First-principles data

1. wurtzite GaN (P63mc), Li on Ga's site, charge +1, spin 3/2, about Cs symmetry, nucleus: Ga with 4 N at 1.92 to 1.95 Å, 1.95 Å from the atom with the most spin, mean of 4 alike: HSE06 hybrid DFT (remark: a lower, rearranged state exists; the ground state is unsure) nuclear quadrupole coupling constant (NQCC) of gallium-69 13.9 MHz, EFG asymmetry parameter η 0.37, local spin population from Voronoi analysis -0.006 electrons, s-orbital spin population in the atom's PAW sphere -0.006 electrons, PAW-sphere p spin population of the atom -0.009 electrons, d-projected spin magnetization within the atom's PAW sphere 0.010 electrons